Q: What does HISS + transition-state theory with r2SCAN prefactors give for H at an interstitial site in amorphous In-Ga-Zn oxide (In:Ga:Zn = 1:2:1 at. ratio) (number of atoms: 171, sample index: 1) (remark: a learned potential made the glass; the activation energy is too high, to judge by measurements)?
A: The log10 of the defect diffusion coefficient in cm²/s for charge state +1 at 100 °C is -19.4, the log10 of the defect diffusion coefficient in cm²/s for charge state +1 at 200 °C is -15.7, the log10 of the defect diffusion coefficient in cm²/s for charge state +1 at 300 °C is -13.3 and the log10 of the defect diffusion coefficient in cm²/s for charge state +1 at 400 °C is -11.6.

Q: What does transition-state theory on optB88-vdW//r2SCAN+rVV10 give for acetylacetone (enol) adsorbed on wurtzite CoO(0001) with 5.7 bridging OH per nm² (a model of cobalt's native oxide) (1.40 nm² cell, gas at 10 Pa) (remark: not checked against measurements; this method nearly closes the oxide's gap)?
A: The base-10 logarithm of the equilibrium fractional coverage of the intact adsorbate at 250 °C, without reactions is -6.7.

Q: What does r²SCAN give for the (Cu_Ca + V_Ca) complex in CaF2 (calcium fluoride) [Fm-3m, No. 225] (at the energy minimum of the migration path) (remark: a rival form or path lies close; the supercell may bias an open shell's anisotropy; not checked against measurements)?
A: The lowest eigenvalue of the elastic dipole tensor in charge state -2, with the Fermi level at the VBM (positive for lattice expansion) is 3.7 eV, the middle eigenvalue of the elastic dipole tensor, charge state -2, EF at the valence band maximum (positive for lattice expansion) is 4.3 eV and the maximum eigenvalue of the elastic dipole tensor Pij for q = -2 and EF = E_VBM (positive = expansive) is 11.3 eV.

Q: What does rev-vdW-DF2 on r2SCAN+rVV10 geometries give for one H2O molecule in phosphosilicate glass with one P to eight Si (modelled as Si32P4O74) (at one cell's bottleneck, in a ring of 8 Si and 8 O atoms, centred 1.46 Å from the nearest atom of the undisturbed glass, closest contact H to O 1.56 Å) (remark: not checked against measurements; the glass is a bond-switching model; a lower path may be missing)?
A: The Ea for permeation (highest transition state on the easiest route through the glass vs. the free gas) is 0.27 eV and the overall diffusion barrier along the optimal minimum-energy path (MEP) through the glass, referenced to the lowest-energy site is 0.77 eV.

Task: estimate the HSE06 on r2SCAN+rVV10 geometries result for a polar o-phase (Pca21) Hf0.5Zr0.5O2 (001) film with 6 layers of metal ions and vacuum on both sides (polar axis along c, alternating Hf/Zr layers, uptake of 1 HF per 26 Å² on each face, face polarity labels taken from the as-cut slab) (remark: not checked against measurements; the film left that phase as it relaxed, and what it became depends on the search; rough, as the bare film leaves this phase).
Answer: [E(slab + n HF) − E(bare slab) − n E(HF)]/n -1.764 eV

Task: estimate the r2SCAN on r2SCAN+rVV10 geometries result for a surface O atom (bonded to Si, and to Si of the adsorbate; 0.4 Å below the adsorbate-free surface's top heavy atom; one of 2 alike) beside the adsorbed product of the step O-H* + O-SiPh(OMe)2* → (O)2SiPh(OMe)* + MeOH (earlier: SiPh(OMe)3 binds at O-H and loses OMe as MeOH) on amorphous SiO2 surface with OH at an areal density of 4.1 nm⁻² (adsorbate coverage of 0.69 per nm²) (remark: one small patch, and a learned potential made the glass; the surface is metastable, as it has a lower form; the product may have lower forms).
Answer: Bader atomic charge q(O) in the electronic ground state -1.61 e, Bader charge of O with the core hole (hole charge included) -0.90 e and initial-state ΔBE(O 1s) range across like atoms (max − min) 0.27 eV

Q: What does r2SCAN+rVV10//rev-vdW-DF2 give for the (111) facet of RhSi (rhodium silicide) [Pnma, No. 62] (outer planes as cut: Rh/Si2/Rh/Si at depths of 0.0/0.1/0.3/0.4 Å, axes: 5.6 × 3.1 × 6.4 Å) (remark: not checked against measurements)?
A: The vacuum work function is 4.91 eV.

Q: What does RPBE//rev-vdW-DF2 give for cyclic C(CHCH3)CHCHCHCH adsorbed on the Mo(110) surface (remark: the same calculation in rev-vdW-DF2 missed its lab check on binding energies)?
A: The harmonic ΔG_ads at 200 °C, 10 Pa is -0.44 eV, the harmonic ΔG_ads at 300 °C, 10 Pa is -0.14 eV and the harmonic ΔG_ads at 400 °C, 10 Pa is 0.16 eV.